RuCuAl₄ (#123) by LDA (remark: doubtful: it includes the strain energy of another functional's geometry) -> formation energy -0.20 eV/atom
ordered Al₀.₂₅In₀.₇₅P₀.₂₅As₀.₇₅ (#6) by LDA (remark: doubtful: it includes the strain energy of another functional's geometry) -> formation energy -0.25 eV/atom
KHInBP₂O₉ (#2) by RPBE (remark: doubtful: it includes the strain energy of another functional's geometry) -> formation energy -1.98 eV/atom
ZrTiBr2 (P3m1), sheet, 1 layer by LDA (remark: doubtful: it includes the strain energy of another functional's geometry) -> formation energy -1.09 eV/atom
TiCu₂ (#63) by PBEsol -> formation energy -0.11 eV/atom
NbWTe₄ (#31), two-dimensional (2D) nanosheet, 1 ML by PBE (remark: doubtful: it includes the strain energy of another functional's geometry) -> formation energy -0.21 eV/atom
ZnCdRh4O8 (F-43m) by r2SCAN (remark: doubtful) -> formation energy -1.11 eV/atom
Cs₂Ag₂TiTe₄ (#132) by PBEsol -> formation energy -0.72 eV/atom